Computed values

According to rev-vdW-DF2, OOH adsorbed on Mo(110) precovered with 10.7 O per nm² (1.12 nm² cell) (remark: this method missed its lab check on clean surfaces; a bond is so stretched that an adsorbate may be little more than its pieces; a pose with a barely broken bond is lower; includes a transfer of charge that depends on the cell, and is probably overstated; an adsorbed state may be short-lived; the layer has a lower arrangement that the search missed) has a formation energy (against H2O(g) and H2(g)) of 1.85 eV. At the optB88-vdW//rev-vdW-DF2 level, Ni(CH3NC(CH3)NCH2)(Me-amd) adsorbed on Al-terminated NiAl(100) (Me-amd: N,N'-dimethylacetamidinate) (remark: the same calculation in rev-vdW-DF2 missed its lab check; some starts fell apart, so it may be short-lived) shows a formation energy (against Ni(s), CH4(g), NH3(g) and H2(g)) of 3.62 eV. At the optB88-vdW//rev-vdW-DF2 level, CH3CHOH adsorbed on Rh(111) precovered with 1.9 (MeCp) per nm² (1.57 nm² cell) (remark: the same calculation in rev-vdW-DF2 missed its lab check on clean surfaces) shows a formation energy (against CH4(g), H2O(g) and H2(g)) of 1.34 eV. At the optB88-vdW//rev-vdW-DF2 level, Cu(C$_2$H$_5$) adsorbed on Al/Cu-terminated θ-CuAl$_2$(101) (remark: the same calculation in rev-vdW-DF2 missed its lab check) shows a formation energy (against Cu(s), CH4(g) and H2(g)) of 1.21 eV. At the RPBE//rev-vdW-DF2 level, CHOH adsorbed on Ru(0001) precovered with 1.3 hfac per nm² (1.59 nm² cell, hfac: hexafluoroacetylacetonate) (remark: the same calculation in rev-vdW-DF2 missed its lab check on clean surfaces) shows a formation energy (against CH4(g), H2O(g) and H2(g)) of 1.90 eV. According to rev-vdW-DF2, Ni(acac) adsorbed on Al-terminated Ni2Al3(10-11) (acac: acetylacetonate) (remark: this method missed its lab check) has a formation energy (against Ni(s), CH4(g), H2O(g) and H2(g)) of 2.08 eV.